Computed values

[r2SCAN meta-GGA] Sc2In2N3 in P-4m2: mean atomic volume = 14.6 A^3/atom